DFT results

gaseous MoMe5, name: pentamethylmolybdenum / PBE0-D3(BJ)//ωB97X-D3(BJ) (remark: not checked against measurements) / vertical ionization potential 7.06 eV / adiabatic ionization energy (rearranged cation) 6.39 eV / EA_vert 0.13 eV / EA_adiab 1.07 eV / anion vertical detachment energy 2.22 eV
bare Cu(111), ordered monolayer of the carboxylic acid C19H38O2 (R-COOH → RCOO* + ½ H2, R = octadecyl), 3.64 molecules per nm², 1 per cell / rev-vdW-DF2 (remark: this kind of calculation missed its lab check; such tilts were far too large) / chain tilt with respect to the substrate normal 52 °
gas-phase reaction ZrBr4 + H2S → ZrBr3(SH) + HBr / r2SCAN-D4//PBE0-D3(BJ) (remark: not checked against measurements) / reaction enthalpy ΔHr at T = 298 K 64.2 kJ/mol
bare α-Al2O3(0001), C atom (bonded to H, 2 C and Pt; one of 3 alike) of intact adsorbed Pt(MeCp)Me3, coverage 0.73 per nm² / r2SCAN on r2SCAN+rVV10 geometries / net Bader charge of the carbon atom in the ground state -0.05 e / final-state Bader charge of C, including the core-hole charge -1.21 e / change in adsorbate Bader electron population from the ground state to the core-hole state (overestimates electron transfer) 0.08 / spread of the C 1s initial-state shifts across like atoms (highest minus lowest) 0.35 eV